Computed values

Compound; System; Method; Remark; Ionization potential (IP) [eV]
MoSeTe; sheet, -2.4% in-plane biaxial strain; GGA-PBEsol; doubtful; 5.47
ordered Hf0.5Ti0.5S2; sheet, +3% in-plane biaxial strain; GGA-PBE; -; 6.36
ordered Sb2Se1.5Te1.5; sheet, +4.5% in-plane biaxial strain; r²SCAN; doubtful; 5.36
Pt4Tl2Bi3I3; sheet; HSE06@PBE; doubtful; 5.36
potassium iodide; sheet; PW91; -; 5.86
MgZnBr4; sheet; HSE03; -; 7.82
WMo2S4TeSe; sheet, -1.5% in-plane biaxial strain; GGA-PBEsol; doubtful; 5.14
Sn3S2Se4; sheet, -0.8% in-plane biaxial strain; optB88-vdW; doubtful; 6.17
B2PN; sheet, uniaxial strain of -1.6% parallel to the shortest primitive vector; LAK; -; 4.75
Sc2Te3; sheet; GGA-PBEsol; -; 5.22
InS; sheet, -1.2% uniaxial strain along a shortest lattice vector; HSE06; -; 6.95
Zn2NI; sheet; PW91; doubtful; 4.63
TiPt2S2Se4; sheet, ε = +2% along the shortest lattice translation, zero transverse strain; GGA-PBEsol; doubtful; 5.60
vanadium(III) oxybromide; sheet, using the TiOBr cell parameters; HSE06; doubtful: this k-mesh is coarse for a metal; 6.99
hafnia; sheet; HSE06@PBE; -; 7.91
ordered InTe0.5Se0.5; sheet, +1.5% in-plane biaxial strain; r²SCAN; doubtful; 5.69
In3GaSe3S; sheet, -1.2% in-plane biaxial strain; GGA-PBE; doubtful; 5.95
germanium selenide; sheet, +1.5% in-plane biaxial strain; GGA-PBEsol; -; 4.52
arsenic; sheet; MS2; -; 4.30
HfZrS2Se2; sheet, -1% in-plane biaxial strain; WC; -; 5.87
ordered Bi2Te1.5Se1.5; sheet; PBEsol+D3; -; 5.74
WSeTe; sheet; HSE06; -; 5.14
hafnium diselenide; sheet; HSE06; -; 6.10
tungsten disulfide; sheet, -2% in-plane biaxial strain; HSE06; -; 6.15
GeBiSbTe4; sheet; HSE06@PBE; doubtful; 5.45
molybdenum(VI) oxide; sheet, -2% in-plane biaxial strain; WC; -; 8.06
SnPtS4; sheet, ε = +3% along the shortest lattice translation, zero transverse strain; r²SCAN; -; 6.55
lead selenide; sheet; HSE06; -; 4.64
Mo3S5Te; sheet; GGA-PBE; doubtful; 5.24
ordered Mo0.5W0.5Te2; sheet, +1.5% in-plane biaxial strain; r²SCAN; -; 4.97
Bi2O2ClBr; sheet; HSE06; -; 7.92
ordered WSe1.5Te0.5; sheet, +2% in-plane biaxial strain; HSE06; doubtful; 5.64